Simulation summary

r²SCAN+D3(BJ) predicts that a two-dimensional (2D) nanosheet of HfZrSnSe$_6$ (No. 146) (1-layer-thick film) has a CBM depth below vacuum of 5.68 eV.
BEEF-vdW gives the (110) surface of LaCoC2 (Amm2) (11.8 Å film) a CBM depth below vacuum of 3.17 eV.